Computed values

At the LDA level, Sn3Mo2SSe9 (space group P3m1) shows a D(E) averaged from about 0.4 eV below to about 0.4 eV above EF of 0.392 states/eV per atom.

At the PBEsol level, URe2 (space group Fd-3m) shows a calculated energy gap of 0.00 eV.

According to PBEsol, Pb3Hg2Zn3S8 (space group P3m1) has a me* of 0.57 m_e.

According to r2SCAN, TlGa2 (space group I4/mmm) has a c44 of 0.00 GPa.

At the r2SCAN level, Cu2GeSb2 (space group I-42d) shows an atomic volume of 23.2 A^3/atom.

According to PBEsol, CaMn2P2 (space group I4/mmm) (ε_biax = +0.5% in the (001) plane) has an E(ε) − E(0) of 0.638 meV atom⁻¹ and a ⟨σ∥⟩ (tension positive) of 1.279 GPa.

At the optB86b-vdW level, Re3Se2Te4 (space group P-6m2) (remark: doubtful: it includes the strain energy of another functional's geometry) shows a formation energy per atom of 0.15 eV per atom.

According to rev-vdW-DF2, VNO2F6 (space group Cmmm) (at a pressure of 2 GPa) has an atomic volume of 11.5 A^3/atom.